Computed values

Compound	System	Functional	Remark	log10(k_∞/cm³ molecule⁻¹ s⁻¹) at 100 °C	log10(k_∞/cm³ molecule⁻¹ s⁻¹) at 200 °C	log10(k_∞/cm³ molecule⁻¹ s⁻¹) at 300 °C	log10(k_∞/cm³ molecule⁻¹ s⁻¹) at 400 °C
the gas-phase reaction Hf(CH3O)(MeCp)2(CH3) + SiH(NH2)3 → HfH(CH3O)(MeCp)(CH3) + Si(NH2)3(cyclo[C(CH3)CHCHCHCH])	second reactant: a molecular model of a hydride on nitride; surface modeled: silicon nitride	transition-state theory with Eckart tunneling on PW6B95-D3(BJ)//ωB97X-D3(BJ)	not checked against measurements; another of the model's groups binds in the highest saddle, which may lie too low	-38.4	-33.9	-30.9	-28.8
gas-phase protolysis MoO2(acac)2 + HI → MoO2(acac)I + Hacac	Hacac: acetylacetone (enol), acac: acetylacetonate	transition-state theory with Eckart tunneling on r2SCAN-D4//ωB97X-D3(BJ)	the same calculation in ωB97M-V missed its lab check on rates	-20.9	-19.5	-18.5	-17.9
AlH(CH₃)₂ + (CH₃)₃CNH₂ → Al((CH₃)₃CNH)(CH₃)₂ + H₂ (protonolysis, gas phase)	-	transition-state theory with Eckart tunneling on PBE0-D3(BJ)//ωB97X-D3(BJ)	the same calculation in ωB97M-V missed its lab check on rates	-14.2	-14.4	-14.5	-14.5
gas-phase [Ni(tmeda)Cl₂] + OH ⟶ [Ni(CH₃N(CH₂)CH₂CH₂N(CH₃)CH₃)Cl₂] + H₂O	tmeda: tetramethylethylenediamine	transition-state theory with Eckart tunneling on ωB97M-V//ωB97X-D3(BJ) (ωB97X-V for some structures)	not checked against measurements; spin-contaminated	-19.7	-18.6	-17.9	-17.3
gas-phase protolysis Rh(hfac)(CO)2 + (CH3)2NNH2 → Rh(CH3N(CH3)NH)(CO)2 + Hhfac	Hhfac: hexafluoroacetylacetone (enol), hfac: hexafluoroacetylacetonate	transition-state theory with Eckart tunneling on PBE0-D3(BJ)//ωB97X-D3(BJ)	the same calculation in ωB97M-V missed its lab check on rates; a lower saddle may exist; one step's saddle wasn't found in DFT	-22.2	-20.8	-19.9	-19.3
the gas-phase abstraction Rh(EtCp)(cod) + OH → Rh(cyclo[C(CH2CH2)CHCHCHCH])(cod) + H2O	cod: 1,5-cyclooctadiene	transition-state theory with Eckart tunneling on r2SCAN-D4//ωB97X-D3(BJ)	not checked against measurements	-9.5	-9.8	-10.2	-10.5
the gas-phase oxidative addition Ru(Me-amd)2(CO) + HI → RuH(Me-amd)2I(CO)	Me-amd: N,N'-dimethylacetamidinate	transition-state theory with Eckart tunneling on PBE0-D3(BJ)//ωB97X-D3(BJ)	the same calculation in ωB97M-V missed its lab check on rates; in ωB97M-V at 300 °C it's limited by collisions, so only an upper bound; overstated, as the saddle lies below the reactants; may be far slower at low pressure	-9.6	-9.6	-9.6	-9.7
reaction of Sn(CH₃)₄ with CH₃CH₂OH to form Sn(CH₃CH₂O)(CH₃)₃ and CH₄ in the gas phase	-	transition-state theory with Eckart tunneling on PBE0-D3(BJ)//ωB97X-D3(BJ)	the same calculation in ωB97M-V missed its lab check on rates	-31.6	-28.0	-25.6	-23.8